Simulation summary

Calculations on the (100) surface of Hf3ZrTi2N6 (C2/m) (4.7 Å film) with DFT (PBEsol) yield a surface energy of 3.15 J/m2.

With PBEsol+U, we obtain for the (100) surface of WTiO4 (I-4m2) (7.9 Å film) (remark: doubtful: it includes the strain energy of another functional's geometry) a surface energy of 1.07 J/m2.

Calculations on the (11-20) surface of WSiC2 (P63mc) (7.8 Å film) with MACE-MPA-0 (machine-learned potential) yield a surface energy of 2.19 J/m2.

With PET-OMat-S (machine-learned potential), we obtain for L12 AlCu3(111) surface (8.5 Å film) a surface energy of 1.32 J/m2.

With PET-OMat-S (machine-learned potential), we obtain for FeCoP(001) surface (Pnma, no. 62) (12.9 Å film) a surface energy of 1.97 J/m2.

With DFT (PBEsol), we obtain for rutile CrO2(001) surface (5.8 Å film) a surface energy of 1.42 J/m2.

Calculations on the (111) surface of L12 TiZn3 (Pm-3m) (6.7 Å film) with DFT (PBEsol) yield a surface energy of 1.68 J/m2.

In the lab, ZrO2 (monoclinic, P21/c) shows a mean surface energy of 3.4 J/m² (surface enthalpy, anhydrous surface, averaged over facets, calorimetry on nanoparticles). Calculations on monoclinic ZrO2(001) surface (P2_1/c, no. 14) (5.2 Å film) with DFT (LDA) (remark: doubtful: it includes the strain energy of another functional's geometry) yield a surface energy of 1.62 J/m2.